Within PBEsol, diffusion of the pair of substitutional Cu and a vacancy on Si sites along the (211) twin boundary in C11b WSi2 (remark: not checked against measurements) is found to have a segregation energy from the same defect in bulk WSi2 (negative if bound) of -1.33 eV. diffusion of the Si vacancy along the coincidence interface of tetragonal WSi2(110) with N-terminated TiN(111) (4:9 surface unit cells, twist angle 0.2°, in-plane strain in TiN of 1.2% and 0.4%) was studied in PBEsol (remark: the same calculation in r2SCAN missed its lab check; an idealized interface), where its segregation energy from the same defect in bulk WSi2 (negative if bound) equals -0.48 eV.